First-principles data

Ru2BC (No. 187), 1:1 superlattice by DFT (PBEsol) => bulk modulus 355 GPa
NiAs-type AlAs by PET-MAD-S 1.6 (machine-learned potential) => bulk modulus 90 GPa [experiment: bulk modulus = 73 GPa (NiAs type, high-pressure phase, extrapolated to zero pressure, EDXD)]
TaTiSi4 (No. 13), 2:2 superlattice by DFT (PBEsol) => bulk modulus 174 GPa
Li2MnBr2Cl2 (No. 65), 1:1 superlattice by DFT (PBEsol) => bulk modulus 24 GPa
MgZnSi (No. 131), 1:1 superlattice by PET-OMat-S (machine-learned potential) => bulk modulus 56 GPa
GdNiSn (No. 194) by PET-OMat-S (machine-learned potential) => bulk modulus 77 GPa
CaSi2 (No. 141) by r2SCAN meta-GGA => bulk modulus 66 GPa
CoNi3Al2 (No. 8) by EAM (force field) (remark: doubtful: it relaxed to a cell whose proportions differ from the given one's by over 8%) => bulk modulus 83 GPa
BaMg2CuIn (No. 107) by MACE-MPA-0 (machine-learned potential) => bulk modulus 32 GPa
PtInSi (P4/nmm) by SevenNet-l3i5 (machine-learned potential) => bulk modulus 94 GPa
hcp Ag by PET-MAD-S 1.6 (machine-learned potential) => bulk modulus 82 GPa [experiment: Ag (fcc, Fm-3m): bulk modulus = 100 GPa (commercial purity)]
Pt4CuAuIn2 (No. 123), 1:1 superlattice by SevenNet-l3i5 (machine-learned potential) => bulk modulus 168 GPa